{"compound": "YNb2B6", "space_group": "P6/mmm", "method": "DFT-r2SCAN", "partial DOS of Y 4d states at E_F per eV and Y atom": 0.21, "partial DOS of Nb 4d states at E_F per eV and Nb atom": 0.68, "partial DOS of B 2p states at E_F per eV and B atom": 0.078}
{"compound": "LaAg₅Al₇", "space_group": "No. 44", "method": "DFT-r2SCAN", "hyperbolic window width [eV]": 0.00, "mean interband ε″ (800–2500 nm)": 37}
{"compound": "Rb₃CuSi₄", "space_group": "No. 59", "method": "DFT-r2SCAN", "4p orbital population per Rb atom (occupied states)": 6.0, "centroid of the occupied Rb 4p PDOS (E_VBM = 0) [eV]": -11.96, "3d orbital population per Cu atom (occupied states)": 9.8, "centroid of the occupied Cu 3d PDOS (E_VBM = 0) [eV]": -2.54, "3p orbital population per Si atom (occupied states)": 3.1, "centroid of the occupied Si 3p PDOS (E_VBM = 0) [eV]": -2.04}
{"compound": "RbNbCl₆", "space_group": "No. 15", "method": "r²SCAN+rVV10", "hole mass m_h at 19 degrees from [101] [m_e]": 4.6, "hole mass m_h at 18 degrees from [101̄] [m_e]": 7.4, "hole mass along the b-axis [m_e]": 8.9}
{"compound": "CdBeSe2", "space_group": "Pmc21", "method": "DFT-r2SCAN", "formation energy [eV atom⁻¹]": -0.80}
{"compound": "Rb₆OSI₂", "space_group": "No. 225", "method": "DFT-r2SCAN", "band gap E_g neglecting spin-orbit coupling (r2SCAN) [eV]": 1.32}
{"compound": "CaIrPtGa₂", "space_group": "No. 129", "method": "DFT-r2SCAN", "B_0 [GPa]": 122}
{"compound": "Ta₆VPt", "space_group": "No. 200", "method": "DFT-r2SCAN", "remark": "metallic, and in good metals electrons carry most of the heat", "ratio of bulk modulus to shear modulus": 2.03, "P-wave velocity V_P [km/s]": 4.77, "shear-wave speed c_s [km/s]": 2.60, "v_m [km/s]": 2.90, "Debye temperature θ_D [K]": 335, "glass limit of κ_lat [W/(m·K)]": 0.83}
{"compound": "Y3PdAg2", "space_group": "P4/mmm", "method": "DFT-r2SCAN", "rigidity modulus [GPa]": 29.4, "Young's modulus of elasticity [GPa]": 78.4, "Poisson's ratio (μ)": 0.33, "mass density [g/cm3]": 7.08, "bulk modulus [GPa]": 78.9, "universal elastic anisotropy index": 0.04}
{"compound": "K3WOS3Cl", "space_group": "Pca21", "method": "r²SCAN+rVV10", "hole mass along the b-axis [m_e]": 2.1, "c-axis hole effective mass [m_e]": 5.1, "m_h* along a [m_e]": 5.9}
{"compound": "NaFe(SeO₄)₂", "space_group": "No. 12", "method": "r²SCAN+U", "m_e*[100] [m_e]": 4.6, "electron effective mass along the b axis [m_e]": 10}
{"compound": "Na2CeYO4", "space_group": "P2/m", "method": "r²SCAN+U", "CBM effective mass [m_e]": 0.96}
{"compound": "DyNiSn", "space_group": "No. 189", "method": "DFT-r2SCAN", "Im ε_inter at ħω = 0.5 eV": 13, "Im ε_inter at ħω = 0.75 eV": 9.2, "Im ε_inter at ħω = 1 eV": 23, "Im ε_inter at ħω = 1.25 eV": 41, "Im ε_inter at ħω = 1.5 eV": 34, "Im ε_inter at ħω = 2 eV": 22}
{"compound": "Y₂Ag₃Sn", "space_group": "No. 69", "method": "DFT-r2SCAN", "mean Bader charge on yttrium atoms [e]": 1.68, "mean Bader charge on silver atoms [e]": -0.82, "mean Bader charge on tin atoms [e]": -0.90}
{"compound": "ScMoGe", "space_group": "No. 129", "method": "DFT-r2SCAN", "scandium electric field gradient (V_zz) [×10²¹ V/m²]": -1.67, "asymmetry parameter η of the Sc EFG tensor": 0.00, "abs(C_Q) for Sc [MHz]": 8.86, "highest zero-field quadrupole resonance frequency of the Sc nuclei [MHz]": 1.90, "germanium electric field gradient (V_zz) [×10²¹ V/m²]": -2.49, "asymmetry parameter η of the Ge EFG tensor": 0.00}
{"compound": "Sr₅P₄", "space_group": "No. 64", "method": "r²SCAN+rVV10 shifted to the HSE06 gap", "refractive index for 589 nm light polarised parallel to the a-axis": 3.09, "refractive index n along [010] at λ = 589 nm": 3.14, "refractive index n in the crystallographic c direction at λ = 589 nm": 3.22}